Calculated properties

tetragonal CaAgAu$_{2}$ in P4/mmm, #123 by r2SCAN meta-GGA -> ⟨V$_{Bader}$⟩(Ca) 12.8 Å3, ⟨V$_{Bader}$⟩(Ag) 17.7 Å3, ⟨V$_{Bader}$⟩(Au) 25.4 Å3
cubic MgCoRhAl in F-43m, #216 by r2SCAN meta-GGA -> ⟨V$_{Bader}$⟩(Mg) 4.8 Å3, ⟨V$_{Bader}$⟩(Co) 17.0 Å3, ⟨V$_{Bader}$⟩(Rh) 24.7 Å3, ⟨V$_{Bader}$⟩(Al) 7.0 Å3
tetragonal CaLaPd$_{5}$As$_{2}$ in P4/mmm, #123 by r2SCAN meta-GGA -> ⟨V$_{Bader}$⟩(Ca) 11.9 Å3, ⟨V$_{Bader}$⟩(La) 21.0 Å3, ⟨V$_{Bader}$⟩(Pd) 19.4 Å3, ⟨V$_{Bader}$⟩(As) 18.2 Å3
rhombohedral Pa$_{2}$O$_{4}$S in R-3m, #166 by r2SCAN meta-GGA -> ⟨V$_{Bader}$⟩(Pa) 15.3 Å3, ⟨V$_{Bader}$⟩(O) 10.3 Å3, ⟨V$_{Bader}$⟩(S) 24.2 Å3